Simulation summary

Crystal & Symmetry & System & Functional & Remark & Result \\
\hline
Hf4AlC2Se & P-6m2 & - & LDA & - & density of states within about 0.4 eV of the Fermi level 0.254 states/eV per atom \\
USn$_{3}$ & #123 & - & r2SCAN & - & density of states within about 0.4 eV of the Fermi level 0.701 states/eV per atom; largest spin moment on one atom 2.394 μB \\
Ti$_{5}$Ge$_{3}$ & #193 & Sc substitutional on Ge, substitution level 1/12 & HSE06 & - & density of states within about 0.4 eV of the Fermi level 0.492 states/eV per atom \\
ordered Hf$_{2.5}$Zr$_{0.5}$Cu$_{5}$ & #107 & - & SOGGA & - & density of states within about 0.4 eV of the Fermi level 0.577 states/eV per atom \\
NiAu$_{7}$ & #225 & Ag substitutional on Au (next to 10 Au and 2 Ni), substitution level 1/28 & PBEsol & doubtful & density of states within about 0.4 eV of the Fermi level 0.486 states/eV per atom \\
Ni2AuZn & P4/mmm & - & r2SCAN & - & density of states within about 0.4 eV of the Fermi level 0.725 states/eV per atom; spin polarisation near the Fermi level -56.67 %; largest spin moment on one atom 0.390 μB \\
PdAu$_{6}$Cu & #123 & neutral Au vacancy (next to 8 Au and 4 Pd), periodic cell with 32 atoms & HSE06 & - & density of states within about 0.4 eV of the Fermi level 0.252 states/eV per atom \\
Ba2InGa7 & P-4m2 & neutral Ba vacancy, 30-atom cell & r2SCAN & - & density of states within about 0.4 eV of the Fermi level 0.292 states/eV per atom \\
TaNb3Fe8 & R3m & Co substituting for Fe (site 2 of 4), 1 in 32 & SOGGA & - & density of states within about 0.4 eV of the Fermi level 1.342 states/eV per atom; spin polarisation near the Fermi level -9.42 %; net spin moment of the cell 42.02 μB; largest spin moment on one atom 1.602 μB \\
Y$_{3}$CoAl$_{3}$Si$_{2}$ & #157 & neutral Si vacancy, periodic cell with 27 atoms & PBEsol & - & density of states within about 0.4 eV of the Fermi level 0.441 states/eV per atom \\
RuPt$_{2}$NiAl$_{4}$ & #139 & - & WC & - & density of states within about 0.4 eV of the Fermi level 0.347 states/eV per atom \\
Y$_{3}$AsTe$_{2}$ & #164 & - & TM & - & density of states within about 0.4 eV of the Fermi level 0.491 states/eV per atom \\